First-principles data

Co$_{4}$Rh (space group I4/m, no. 87)
functional: PET-OMat-S (machine-learned potential)
V/N: 11.7 Å³/atom

Ga$_{2}$S$_{2}$Te (space group I4$_{1}$md, no. 109), ε_[100] = +1%, uniaxial
functional: DFT-HSE06
theoretical band gap: 3.07 eV

Sr$_{3}$Ga$_{2}$As$_{4}$ (space group C2/c, no. 15), ε$_{biax}$ = +0.8% in the (100) plane
functional: DFT-HSE06
longest Ga–X distance (X = first-shell neighbor): 2.556 Å
strain along the (100) plane normal: -0.522 %

PbTi2SnO6 (space group Amm2), -0.5% uniaxial strain along [100]
functional: DFT-r2SCAN
V/N: 13.4 Å³/atom

Ni7Mg (space group Fm-3m), +0.5% biaxial strain in the (001) plane
functional: DFT-PBEsol
crystallographic density D$_{x}$: 8.259 g/cm^3
nearest-neighbor distance averaged over all atoms: 2.487 Å
shortest bond length from Ni to its first coordination sphere: 2.487 Å
longest Ni–X distance (X = first-shell neighbor): 2.501 Å
strain along the (001) plane normal: -0.620 %

Ba$_{2}$PtCuSb$_{2}$ (space group P$\bar{6}$m2, no. 187)
functional: DFT-PBEsol
C$_{33}$: 73.46 GPa
C$_{44}$: 27.06 GPa
Poisson's ratio (Voigt–Reuss–Hill average): 0.293
aggregate compressional wave velocity V$_{P}$: 3.547 km s⁻¹
polycrystalline transverse sound velocity: 1.918 km s⁻¹
Debye temperature from elastic wave velocities: 208.6 K

ordered Nb$_{0.5}$Ta$_{1.5}$C (space group C2/m, no. 12)
functional: revTPSS
theoretical band gap: 0.00 eV

Sc$_{4}$IrAu$_{2}$Zn (space group R$\bar{3}$m, no. 166)
functional: PET-OMAD-S (machine-learned potential)
remark: without LO-TO splitting
highest phonon wavenumber at q = 0 (without LO–TO splitting): 247 cm⁻¹

C7H5Br2NO2 (space group P-1)
functional: RS-DDH
theoretical minimum direct energy gap: 4.975 eV

TaMoSi2C4 (space group P3m1)
functional: DFT (LDA)
electronic DOS in a window of about ±0.2 eV centered on the Fermi energy: 0.408 states/eV per atom

Ti2Ni4AlGa (space group P4/mmm)
functional: DFT-PBEsol
C$_{33}$: 180.7 GPa
C$_{44}$: 80.42 GPa
Poisson's ratio (Voigt–Reuss–Hill average): 0.366
aggregate compressional wave velocity V$_{P}$: 5.855 km s⁻¹
polycrystalline transverse sound velocity: 2.693 km s⁻¹
Debye temperature from elastic wave velocities: 389.5 K

LaNi$_{4}$Al$_{2}$ (space group I4/mmm, no. 139)
functional: DFT-PBEsol
electronic DOS in a window of about ±0.2 eV centered on the Fermi energy: 0.613 states/eV per atom

TiNbSe$_{2}$Te$_{2}$ (space group P3m1, no. 156)
functional: r2SCAN+rVV10
electronic DOS in a window of about ±0.2 eV centered on the Fermi energy: 0.571 states/eV per atom

Ru5Al3 (space group Cmmm)
functional: DFT-r2SCAN
remark: not the ground state
electronic DOS in a window of about ±0.2 eV centered on the Fermi energy: 0.566 states/eV per atom
spin polarization P close to the Fermi level: -3.18 %
largest atomic spin magnetic moment: 1.512 μB

ordered Zr$_{0.5}$Ti$_{0.5}$Co (space group P4/mmm, no. 123), ordering with P4/mmm symmetry, 33% of pairs unlike
functional: DFT-r2SCAN
theoretical band gap: 0.00 eV

Hf4O4TeS3 (space group I4mm), I4mm order with 57% unlike pairs
functional: HSE06+D3
lattice constant a: 4.866 Å
unit cell dimension c: 16.83 Å
crystallographic density D$_{x}$: 8.348 g/cm^3
nearest-neighbor distance averaged over all atoms: 2.345 Å

Ga5AlP2As4 (space group Pmm2)
functional: DFT-PBEsol
CBM effective mass: 0.07 m_e

ZrTaV$_{4}$ (space group I$\bar{4}$m2, no. 119)
functional: DFT-r2SCAN
ΔE vs. Pmma order: 16.77 meV per atom

La$_{2}$FeRhGe$_{4}$ (space group Amm2, no. 38), ε$_{biax}$ = -0.75% in the (010) plane
functional: DFT-r2SCAN
E(ε) − E(0): 1.345 meV per atom
avg. in-plane stress (+ = tension): -1.389 GPa

Ga$_{2}$Al$_{4}$N$_{3}$As$_{3}$ (space group P3m1, no. 156)
functional: PET-OMAD-S (machine-learned potential)
B$_{0}$: 97 GPa

TiRu$_{3}$ (space group Pm$\bar{3}$m, no. 221)
functional: r2SCAN+SOC
V/N: 14.0 Å³/atom

B$_{6}$As$_{5}$Sb (space group Cm, no. 8), under biaxial strain of +2% in the (001) plane, other dimensions fixed
functional: DFT-HSE06
theoretical minimum direct energy gap: 1.726 eV
E(ε) − E(0): 12.04 meV per atom
avg. in-plane stress (+ = tension): 6.462 GPa

AgHf2N3 (space group P-3m1)
functional: DFT (LDA)
CBM effective mass: 0.68 m_e

BiSe$_{2}$ (space group C2/m, no. 12), ε_[010] = -1.2%, uniaxial
functional: r2SCAN+D3(BJ)
directional harmonic mean hole mass ⟨1/m$_{h}$*⟩⁻¹: 0.245 m_e
E(ε) − E(0): 0.778 meV per atom
uniaxial stress σ (positive in tension): -0.718 GPa